Q: What does HISS give for H interstitial in the interfacial region of HfO2 on In-terminated (001) InAs (6.2 Å into the InAs from interface 1, the upper cation-terminated (001) face of InAs against HfO2, bonded to 1 As at charge +1, bonded to 1 In at charge -1) (remark: one site in one model; one charge is only metastable; its depth differs with its charge; the same calculation in HSE06 missed its lab check)?
A: The E_t − E_v (+1/-1), InAs is 1.06 eV and the E_t − E_v (0/-1), InAs is 0.71 eV.